First-principles data

When cubic Au6SnSb in Fm-3m is calculated with mBEEF, the mean density of states in a window of roughly ±0.2 eV centred on E_F is 0.327 states/eV per atom.
We ran r2SCAN on orthorhombic Mo2TiSi3 in Amm2 ([010] axis strained by +1.5%, remaining dimensions unchanged) and found that its mean density of states in a window of roughly ±0.2 eV centred on E_F is 0.141 states/eV per atom, its energy relative to the unstrained structure is 3.559 meV/atom and its uniaxial stress (tension positive) is 5.208 GPa.
We ran AM05 on tetragonal CaY2AlO in P4/mmm and found that its mean density of states in a window of roughly ±0.2 eV centred on E_F is 0.407 states/eV per atom.
When tetragonal LaMgAg in I4/mmm is calculated with PBEsol+SOC, the mean density of states in a window of roughly ±0.2 eV centred on E_F is 1.002 states/eV per atom.
When AlB2-type ZrB2 (+1% isotropic strain within the (10-10) plane) is calculated with HSE06, the mean density of states in a window of roughly ±0.2 eV centred on E_F is 0.082 states/eV per atom, the energy relative to the unstrained structure is 3.957 meV/atom and the average of the two in-plane principal stresses (tension taken as positive) is 6.110 GPa.
We ran LDA on rhombohedral BaPtAl2 in R-3m and found that its mean density of states in a window of roughly ±0.2 eV centred on E_F is 0.739 states/eV per atom and its average v_F is 4.410 10⁵ m/s.
We ran PBEsol on orthorhombic RuRh2 in Immm and found that its mean density of states in a window of roughly ±0.2 eV centred on E_F is 0.929 states/eV per atom, its average v_F is 5.038 10⁵ m/s, its polycrystalline shear modulus in the Voigt-Reuss-Hill approximation is 198.4 GPa, its polycrystalline Young's modulus (Hill) is 491.7 GPa, its Drude ħω_p (rms average over x, y and z) is 7.706 eV and its direction-averaged ρλ is 5.187 10⁻¹⁶ Ω m².
When V2WTi in Fm-3m (at 3 GPa) is calculated with PBEsol, the mean density of states in a window of roughly ±0.2 eV centred on E_F is 1.687 states/eV per atom and the average v_F is 3.849 10⁵ m/s.
We ran r2SCAN+D3(BJ)-ATM on TiAl2 in Cmmm (-3% biaxial strain in the (100) plane) and found that its mean density of states in a window of roughly ±0.2 eV centred on E_F is 0.413 states/eV per atom, its energy relative to the unstrained structure is 23.35 meV/atom and its average of the two in-plane principal stresses (tension taken as positive) is -8.434 GPa.
When SrSnAs in Cmcm is calculated with MS-B86bl (remark: doubtful), the mean density of states in a window of roughly ±0.2 eV centred on E_F is 0.356 states/eV per atom.
We ran vdW-DF3-opt1 on orthorhombic SrCu2O3 in Cmmm and found that its mean density of states in a window of roughly ±0.2 eV centred on E_F is 0.311 states/eV per atom.
We ran PBEsol on tetragonal Pd2MgCu3 in P4/mmm and found that its mean density of states in a window of roughly ±0.2 eV centred on E_F is 0.331 states/eV per atom.